First-principles data

Within optB88-vdW//r2SCAN+rVV10, the reaction O-[C5H15N2Si]* + Hf(NMe2)4 → O-Hf(NMe2)3* + [C5H15N2Si]NMe2 (Hf(NMe2)4 = tetrakis(dimethylamido)hafnium) at a full inhibitor layer of tris(dimethylamino)(methyl)silane (bound by SiMe(NMe2)3 + H* → SiC5H15N2* + C2H7N; 1.4 per nm²) on amorphous SiO2 with 4.1 OH per nm² (1.45 nm² cell) (remark: not checked against measurements; one patch of a glass that a learned potential made; the slab has a lower form) is found to have a reaction energy to the adsorbed products, relative to the separated reactants of -0.47 eV.
The reaction O-H* + Si(nBu)(OH)3 → O-Si(nBu)(OH)2* + H2O (Si(nBu)(OH)3 = butyltrihydroxysilane) on a-Al2O3 (7.2 OH/nm²) (1.11 nm² supercell) was studied in HSE06-D3(BJ)//r2SCAN+rVV10 (remark: not checked against measurements; one patch of a glass that a learned potential made; the slab has a lower form), where its reaction energy to the adsorbed products, relative to the separated reactants equals -1.60 eV, its E(separated products) − E(separated reactants) equals -0.89 eV and its energy required to desorb the gaseous product equals 0.71 eV.
Within rev-vdW-DF2//r2SCAN+rVV10, the reaction iPrOH → C3H7O* + H* (by C-H scission; iPrOH = isopropanol) on bare ruthenium(0001) (1.01 nm² supercell) (remark: not checked against measurements) is found to have a reaction energy before product desorption, relative to the separated reactants, with the surface annealed of -1.11 eV.
the reaction Mo((CH3)3CN)2* → Mo((CH3)3CN)* + (CH3)3CN* on Mo(321) was studied in optB88-vdW//rev-vdW-DF2 (remark: this method puts whole depositions too far uphill), where its reaction energy E_rxn, non-interacting separate adsorbates equals -0.03 eV.